HgAs2 (P21/c) was studied in r²SCAN+rVV10, where its computed least direct gap with spin-orbit coupling equals 0.62 eV.
Within r²SCAN+rVV10, HgH2SeBr2 (#36) is found to have a computed least direct gap with spin-orbit coupling of 2.30 eV.
Within r²SCAN+rVV10, Tl4I3F (#71) is found to have a computed least direct gap with spin-orbit coupling of 1.65 eV.
Within r²SCAN, AuCa2As (#225) is found to have a computed least direct gap with spin-orbit coupling of 0.21 eV.
Within r²SCAN+rVV10, SbI5Cl6 (P-1) is found to have a computed least direct gap with spin-orbit coupling of 1.11 eV.
PaPb2K3Te6 (#12) was studied in r²SCAN+rVV10, where its computed least direct gap with spin-orbit coupling equals 1.13 eV.
Within r²SCAN, TlLuC2O6 (#15) is found to have a computed least direct gap with spin-orbit coupling of 4.63 eV.
Within r²SCAN+rVV10, Ba2HTeF (#119) is found to have a computed least direct gap with spin-orbit coupling of 1.96 eV.
Within r²SCAN+rVV10, Na3Sc3SnSe8 (R-3m) is found to have a computed least direct gap with spin-orbit coupling of 0.09 eV.
Within r²SCAN+rVV10, SnTiCl6 (#12) is found to have a computed least direct gap with spin-orbit coupling of 1.06 eV.
Rb5SbO5 (#5) was studied in r²SCAN, where its computed least direct gap with spin-orbit coupling equals 1.98 eV.
RbAuBrCl2 (C2/m) was studied in r²SCAN+rVV10, where its computed least direct gap with spin-orbit coupling equals 0.70 eV.
Within r²SCAN+rVV10, YCsI4 (#15) is found to have a computed least direct gap with spin-orbit coupling of 3.31 eV.
PtGa2I6Cl2 (C2/m) was studied in r²SCAN+rVV10, where its computed least direct gap with spin-orbit coupling equals 1.83 eV.
Sn2Rb2SbAs (#156) was studied in r²SCAN+rVV10, where its computed least direct gap with spin-orbit coupling equals 0.37 eV.
Ba3Ga2Sb4 (C2/c) was studied in r²SCAN+rVV10, where its computed least direct gap with spin-orbit coupling equals 0.59 eV.
Within r²SCAN, Ta2Sr3O8 (#15) is found to have a computed least direct gap with spin-orbit coupling of 4.44 eV.
Within r²SCAN+rVV10, Al2CuTe3I (#8) is found to have a computed least direct gap with spin-orbit coupling of 1.40 eV.
Within r²SCAN+rVV10, Cs2HgSn3Br8 (R3m) is found to have a computed least direct gap with spin-orbit coupling of 2.47 eV.
Within r²SCAN, SrRaF4 (#141) is found to have a computed least direct gap with spin-orbit coupling of 6.78 eV.
AuK3S2 (#167) was studied in r²SCAN+rVV10, where its computed least direct gap with spin-orbit coupling equals 2.83 eV.
Within r²SCAN, Cd2PbK3F9 (#164) is found to have a computed least direct gap with spin-orbit coupling of 4.28 eV.
AlY3Te6 (#36) was studied in r²SCAN+rVV10, where its computed least direct gap with spin-orbit coupling equals 1.23 eV.
SnSrF4 (#123) was studied in r²SCAN, where its computed least direct gap with spin-orbit coupling equals 4.44 eV.